Calculated properties

Calculations on the (100) surface of HoAu2Si2 (I4/mmm) (8.5 Å film) with MACE-MPA-0 (machine-learned potential) yield a surface energy per unit area of 1.0 J/m^2.

With DFT-LDA, we obtain for a free-standing 2D crystal of yttrium triiodide an E_vac − E_VBM of 6.1 eV.

With GW (G0W0 from r2SCAN), we obtain for Na incorporated on the Cu sublattice (NaCu) (site 2 of 2) in kesterite copper zinc tin sulphide (1 in 8) a calculated largest gap near E_F of 0.702 eV and a calculated energy gap between occupied and unoccupied states of 0.702 eV.

With rVV10, we obtain for the niobium tungsten sulfide Nb₂WS₆ (C2/m, no. 12) a heat of formation of -1.0 eV per atom.

With r2SCAN meta-GGA, we obtain for Ge incorporated on the P sublattice (GeP) (next to 4 Al) in Al₅GaN₄P₂ (P3m1, no. 156) (1 in 8) (remark: doubtful) a substitution energy E_sub of 2.0 eV.

Calculations on Ti incorporated on the Eu sublattice (TiEu) in Bi₂EuO₄Br (P4/mmm, no. 123) (1 in 4) with GGA-PBEsol yield a lattice parameter a of 3.873 Å, a c-axis length of 9.148 Å, a mean dopant–neighbour distance over the 8 closest atoms of 2.280 Å and a volume change per atom of -1.008 %.

Calculations on the intermetallic Rh₂Ga₅(001) surface (C2/c, no. 15) (3.6 Å film) with HSE06 hybrid DFT yield a work function φ of 4.3 eV.

With MS0, we obtain for Ba incorporated on the Nb sublattice (BaNb) in calcium pyroniobate (Fd-3m, no. 227) (1 in 8) (remark: doubtful: it includes the strain energy of another functional's geometry) a substitution energy E_sub of 7.0 eV.

With HSE06 hybrid DFT, we obtain for Nb incorporated on the Ba sublattice (NbBa) (site 1 of 3) in hexagonal perovskite Ta₄Ba₅O₁₅ (1 in 5) a net spin magnetization integrated over the cell of 1 μ_B and a largest local spin magnetic moment μ_spin of 0.818 μ_B.

With HSE06 hybrid DFT, we obtain for the (010) surface of strontium silver chromium telluride SrAgCrTe₃ (P2₁/m, no. 11) (6.3 Å film) a work function φ of 4.4 eV.

With GGA-PBEsol, we obtain for the yttrium niobium nitride YNbN₂ (Pnma, no. 62) a Debye temperature (elastic) of 635.3 K.

Calculations on Hf substituting for Y in Mg3Y3Rh2Zn (P31m) (1 in 9) with GAM (remark: doubtful: it includes the strain energy of another functional's geometry) yield a substitution energy E_sub of 0.7 eV.